Within LAK on r²SCAN geometries, an O atom (bonded to 1 Ga and 3 Zn; 3.31 Å from the defect) at an O vacancy (charge +2; the missing O was bonded to 4 Zn; nearest metals Zn at 2.1 Å, Zn at 2.4 Å, Zn at 2.5 Å, Zn at 2.5 Å and Zn at 3.0 Å) in amorphous GaZnO_x (Ga/Zn = 1/5) (remark: such values missed their lab check; a learned potential made the glass; the sign means little, as η is near 1) is found to have a quadrupole coupling C_Q of ¹⁷O of 2.25 MHz.

Within HSE06 hybrid DFT, an N vacancy plus H close to the interface between SiO2 and a polar face of GaN (5.9 Å into the GaN from interface 2, the N face, (000-1), of GaN against SiO2) (remark: one site in one model; the passivant doesn't stay bonded at the defect; not checked against measurements) is found to have a binding energy (positive if bound) relative to a free H atom (charge +2 before and after) of 3.32 eV and a binding energy (positive if bound) relative to a free H atom (Fermi level at mid-gap of GaN) of 2.11 eV.

the reaction Ni(dmap)2* → Ni(CH3N(CH3)CHCH(CH3)O)(dmap)* + H* on Ni/Si-terminated NiSi(111) precovered with 2.6 H per nm² (1.54 nm² cell, dmap: 1-dimethylamino-2-propoxide) was studied in rev-vdW-DF2 (remark: further bonds break past the saddle), where its C-H distance in the transition state (breaking bond) equals 2.07 Å, its magnitude of the transition state's imaginary frequency (rigid slab) equals 642 cm-1, its net Bader charge on the adsorbate in the transition state equals -2.07 e and its zero-point correction to the forward barrier equals -0.24 eV.

An O atom (bonded to 4 In; 2.96 Å from the defect) at interstitial H (charge +1; as a hydroxyl; nearest metals In at 2.5 Å, Ga at 2.6 Å, Zn at 2.6 Å, In at 2.6 Å and In at 2.7 Å) in amorphous indium gallium zinc oxide with an atomic ratio of In:Ga:Zn = 3:1:1 was studied in HSE06 on r²SCAN geometries (remark: such values missed their lab check; a learned potential made the glass), where its quadrupole coupling C_Q of ¹⁷O equals 2.78 MHz.